Simulation summary

At the r²SCAN+rVV10 level, Ag$_{5}$Hg$_{4}$P$_{8}$Cl$_{5}$ (C2/m) shows a theoretical Kane energy E$_{P}$ of the lowest direct interband transition of 0.00 eV.

At the DFT-r2SCAN level, InZrCl4F (C2/m) (gap: G0W0, wavelength: 230, thickness: 500) shows a theoretical Kane energy E$_{P}$ of the lowest direct interband transition of 0.05 eV.

At the r²SCAN+rVV10 level, NbS2Cl2 (C2/m) shows a theoretical Kane energy E$_{P}$ of the lowest direct interband transition of 0.00 eV and a theoretical absorption onset relative to the band gap of 0.60 eV.

At the r²SCAN+rVV10 level, K2P3 (Fmmm) shows a theoretical Kane energy E$_{P}$ of the lowest direct interband transition of 0.02 eV and a theoretical absorption onset relative to the band gap of 0.41 eV.

At the DFT-r2SCAN level, LaZnSbO (P4/nmm) shows a theoretical Kane energy E$_{P}$ of the lowest direct interband transition of 0.00 eV and a theoretical absorption onset relative to the band gap of 1.47 eV.

According to DFT-r2SCAN, the calcium carbide Ca$_{2}$C$_{3}$ (C2/m) has a theoretical Kane energy E$_{P}$ of the lowest direct interband transition of 1.91 eV.

According to DFT-r2SCAN, ZnC$_{4}$O$_{4}$ (I$\bar{4}$) (gap: HSE06, wavelength: 589, thickness: 500) has a theoretical Kane energy E$_{P}$ of the lowest direct interband transition of 0.13 eV.

At the r²SCAN+rVV10 level, the yttrium copper selenide YCuSe$_{2}$ (P3m1) shows a theoretical Kane energy E$_{P}$ of the lowest direct interband transition of 4.82 eV.

At the r²SCAN+rVV10 level, RbNbSeS$_{2}$ (Cc) shows a theoretical Kane energy E$_{P}$ of the lowest direct interband transition of 0.00 eV.

According to r²SCAN+rVV10, the gallium bromide GaBr$_{2}$ (Pnna) has a theoretical Kane energy E$_{P}$ of the lowest direct interband transition of 0.00 eV.

According to r²SCAN+rVV10, the sodium copper sulfide NaCuS (P6$_{3}$/mmc) has a theoretical Kane energy E$_{P}$ of the lowest direct interband transition of 3.03 eV.

According to DFT-r2SCAN, Ge$_{2}$TeSe (Cm) (gap: HSE06, wavelength: 589, thickness: 100) has a theoretical Kane energy E$_{P}$ of the lowest direct interband transition of 1.82 eV.

According to DFT-r2SCAN, Mg$_{2}$SbN$_{3}$ (C2/m) has a theoretical Kane energy E$_{P}$ of the lowest direct interband transition of 2.72 eV.

At the r²SCAN+rVV10 level, antifluorite Rb$_{2}$Se (Fm$\bar{3}$m) shows a theoretical Kane energy E$_{P}$ of the lowest direct interband transition of 4.37 eV.

According to DFT-r2SCAN, ThTe$_{2}$Br$_{2}$ (P$\bar{1}$) (gap: HSE06, wavelength: 589, thickness: 500) has a theoretical Kane energy E$_{P}$ of the lowest direct interband transition of 0.25 eV.

According to r²SCAN+rVV10, the sodium arsenide Na$_{3}$As (P6$_{3}$/mmc) has a theoretical Kane energy E$_{P}$ of the lowest direct interband transition of 4.37 eV and a theoretical absorption onset relative to the band gap of 0.09 eV.

At the r²SCAN+rVV10 level, CsAu (Pnma) shows a theoretical Kane energy E$_{P}$ of the lowest direct interband transition of 0.31 eV.

At the r²SCAN+rVV10 level, RbBa4Sb3O (I4/mcm) shows a theoretical Kane energy E$_{P}$ of the lowest direct interband transition of 0.04 eV and a theoretical absorption onset relative to the band gap of 0.49 eV.

At the DFT-r2SCAN level, the sodium arsenide NaAs (P2$_{1}$2$_{1}$2$_{1}$) shows a theoretical Kane energy E$_{P}$ of the lowest direct interband transition of 1.01 eV.

At the DFT-r2SCAN level, the barium silver sulfide BaAg$_{2}$S$_{2}$ (P$\bar{3}$m1) (gap: HSE06, wavelength: 589, thickness: 500) shows a theoretical Kane energy E$_{P}$ of the lowest direct interband transition of 2.97 eV.

At the r²SCAN+rVV10 level, InGeSe (R$\bar{3}$m) shows a theoretical Kane energy E$_{P}$ of the lowest direct interband transition of 2.85 eV and a theoretical absorption onset relative to the band gap of 0.47 eV.

At the r²SCAN+rVV10 level, GeSbTe$_{2}$Cl (R3m) shows a theoretical Kane energy E$_{P}$ of the lowest direct interband transition of 2.39 eV.

At the r²SCAN+rVV10 level, CsLuInAsTe2 (Cmcm) shows a theoretical Kane energy E$_{P}$ of the lowest direct interband transition of 0.30 eV and a theoretical absorption onset relative to the band gap of 0.69 eV.

At the r²SCAN+D4 level, GeWO$_{4}$ (P2/c) shows a theoretical Kane energy E$_{P}$ of the lowest direct interband transition of 0.88 eV.

At the r²SCAN+rVV10 level, Al$_{4}$Si$_{4}$C$_{7}$ (R$\bar{3}$m) shows a theoretical Kane energy E$_{P}$ of the lowest direct interband transition of 0.00 eV.

According to r²SCAN+rVV10, InHfCl$_{4}$F (C2/m) has a theoretical Kane energy E$_{P}$ of the lowest direct interband transition of 0.94 eV.

At the DFT-r2SCAN level, the yttrium copper sulfide YCuS$_{2}$ (Pnma) shows a theoretical Kane energy E$_{P}$ of the lowest direct interband transition of 0.00 eV.

At the DFT-r2SCAN level, Na$_{4}$ZnPBr$_{3}$ (P6$_{3}$/mmc) (gap: HSE06, wavelength: 589, thickness: 500) shows a theoretical Kane energy E$_{P}$ of the lowest direct interband transition of 8.52 eV.

According to DFT-r2SCAN, the potassium protactinium oxide KPaO$_{3}$ (Pm$\bar{3}$m) has a theoretical Kane energy E$_{P}$ of the lowest direct interband transition of 0.00 eV.

According to r²SCAN+rVV10, BaAlGeF (P3m1) has a theoretical Kane energy E$_{P}$ of the lowest direct interband transition of 0.15 eV.

According to DFT-r2SCAN, the strontium tin tantalum oxide SrSn$_{4}$Ta$_{4}$O$_{15}$ (P$\bar{3}$m1) (gap: G0W0, wavelength: 285, thickness: 500) has a theoretical Kane energy E$_{P}$ of the lowest direct interband transition of 0.01 eV.

At the r²SCAN+rVV10 level, the strontium niobium tungsten selenide SrNb$_{2}$WSe$_{6}$ (P$\bar{6}$) shows a theoretical Kane energy E$_{P}$ of the lowest direct interband transition of 2.77 eV and a theoretical absorption onset relative to the band gap of 0.18 eV.